{"formula": "clean (2 × 1) Si(001) surface", "case": "gain peak (mostly the antisymmetric Si-H stretch of SiH3 bonded to Si) in the infrared difference spectrum (after less before, reacting groups only, field normal to the surface, 20 cm-1 line width) of the step Si2H6(g) → Si2H5* + H* (at the two atoms of one dimer (bare Si and bare C)), 2.4 nm² per periodic cell", "xc": "r²SCAN+rVV10", "remark": "not checked against measurements; this method's intensities are noisy on Si and Ge, and weak ones by twofold or more; the product may have lower forms", "per-cell gain in infrared absorption intensity, given as that of one equally tall line [km/mol]": 40}